{"compound": "Ag monomer on Pt(111)", "method": "r2SCAN+rVV10", "remark": "the program warned about an electronic state", "adatom–Pt bond length (shortest) at the lowest-barrier diffusion transition state [Å]": 2.64, "z_TS − z_top(clean) for the lowest-barrier hop [Å]": 2.16, "QTAIM (Bader) charge at the saddle point of the lowest-barrier hop [e]": 0.34, "absolute Hirshfeld spin moment of the adatom at the saddle point of the easiest hop [μB]": 0.00}